First-principles data

At the r²SCAN level, the (103) face of YFeC in P4$_2$/mmc shows a vacuum work function of 3.30 eV.